First-principles data

At the r²SCAN ΔSCF on r²SCAN+rVV10 geometries level, a C atom (bonded to 2 H, N and C; C-N 1.46 Å, C-C 1.52 Å; one of 7 alike) of intact adsorbed Hf(NEt2)4 on F-terminated amorphous SiO2 (4.1 F nm⁻²) (areal coverage of 0.69 per square nanometer) (remark: not checked against measurements; one small patch, and a learned potential made the glass; the surface is metastable, as it has a lower form) shows a core-level C 1s binding-energy shift (relative to C bonded to 2 H, N and C in gaseous Hf(NEt2)4, a mean over 8 such atoms) of 0.47 eV, an initial-state part of the C 1s shift (relative to C bonded to 2 H, N and C in gaseous Hf(NEt2)4, a mean over 8 such atoms) of 1.01 eV and a final-state (screening) part of the C 1s shift (relative to C bonded to 2 H, N and C in gaseous Hf(NEt2)4, a mean over 8 such atoms) of -0.54 eV.
At the RPBE ΔSCF on r²SCAN+rVV10 geometries level, a C atom (in C5H5Mg; bonded to H, 2 C and Mg; one of 5 alike) of reacted MgCp2 (split into C5H5Mg (on Ir) and C5H5 (on Ir)) on bare Ir(111) (coverage 0.98 per nm²) (remark: not checked against measurements; other products may be lower; a charge-transfer final state, so the main line may lie higher) shows a core-level C 1s binding-energy shift (relative to C bonded to H, 2 C and Mg in gaseous MgCp2, after adding the adsorbate-free surface's work function) of -0.45 eV.
At the PBEsol ΔSCF on r²SCAN+rVV10 geometries level, a C atom (in C2H6ClSi; bonded to 3 H and Si; one of 2 alike) of reacted SiMe2Cl2 (split into C2H6ClSi (on O) and Cl (on Hf)) on a-HfO2 functionalized with OH at 6.7 groups/nm² (areal coverage of 0.84 per square nanometer) (remark: not checked against measurements; one small patch, and a learned potential made the glass; other products may be lower) shows a core-level C 1s binding-energy shift (relative to C bonded to 3 H and Si in gaseous SiMe2Cl2) of -1.75 eV.
According to HSE06 ΔSCF on r²SCAN+rVV10 geometries, a C atom (in C6H14O3V; bonded to H, O and 2 C; one of 2 alike) of the adsorbed product of the step N-H* + VO(OiPr)3 → N-VO(OiPr)2* + iPrOH on Si3N4(0001) (β phase, NH2: 6.0 nm⁻², NH: 6.0 nm⁻²) (areal coverage of 0.67 per square nanometer) (remark: not checked against measurements; the product may have lower forms) has a core-level C 1s binding-energy shift (relative to C bonded to H, O and 2 C in gaseous VO(OiPr)3) of -1.24 eV.